Simulation summary

formula & space group & system & method & remark & isotropic hyperfine coupling constant of ¹⁷⁷Hf [MHz] & axial part (A∥ − A$_{iso}$)/2 of the ¹⁷⁷Hf hyperfine tensor [MHz] \\
\hline
monoclinic HfO2 & P21/c & Ir on Hf's site, charge -2, spin 1/2, about C1 symmetry, nucleus: Hf with 7 O at 2.04 to 2.21 Å, 3.56 Å from the atom with the most spin & HSE06 & hardly checked against measurements for such a metal; this charge is never the stable one; the isotropic part lacks core polarization & 4.97 & 0.43 \\
hafnon (hafnium silicate) & - & P$_{\mathrm{Si}}$–Si$_{\mathrm{Hf}}$ center, charge 0, spin 1/2, about C1 symmetry, nucleus: Hf with 8 O at 2.11 to 2.26 Å, 6.21 Å from the atom with the most spin & PBEsol on HSE06 geometries & the isotropic part lacks core polarization & 3.48 & 0.16 \\
wurtzite aluminum nitride & P6$_3$mc & Hf$_{\mathrm{Al}}$–Zr$_{\mathrm{Al}}$ center, charge 0, spin 1, about Cs symmetry, nucleus: Hf with 5 N at 2.05 to 2.88 Å, part of the defect, 2.84 Å from the atom with the most spin & HSE06 & hardly checked against measurements for such a metal; the ground state is unsure; the orbital term is left out, and may be large; the isotropic part lacks core polarization & 15.4 & -5.67 \\
HZO & Pc & Al$_{\mathrm{Zr}}$–Ta$_{\mathrm{Hf}}$ center, polar orthorhombic phase, Hf and Zr in alternate (001) planes, charge -1, spin 1/2, about C1 symmetry, nucleus: Hf with 7 O at 2.09 to 2.32 Å, 3.42 Å from the atom with the most spin & PBEsol on HSE06 geometries & hardly checked against measurements for such a metal; the isotropic part lacks core polarization & 6.58 & -0.59 \\
beta-gallium oxide & C2/m & Hf$_{\mathrm{Ga}}$–Mg$_{\mathrm{Ga}}$ center, charge +1, spin 1/2, on the Ga site with 6 O at a mean 2.00 Å and the Ga site with 6 O at a mean 2.00 Å, about C1 symmetry, nucleus: Hf with 6 O at 1.97 to 2.18 Å, part of the defect, 4.8 Å from the atom with the most spin & HSE06 & the isotropic part lacks core polarization & -0.08 & 0.02 \\
sapphire (alumina) & - & Hf$_{\mathrm{Al}}$–Mg$_{\mathrm{Al}}$ center, charge -1, spin 1/2, about C3 symmetry, nucleus: Hf with 6 O at 2.05 to 2.14 Å, part of the defect and with the most spin & PBEsol on HSE06 geometries & hardly checked against measurements for such a metal; the orbital term is left out, and may be large; the isotropic part lacks core polarization & 117 & 16.2 \\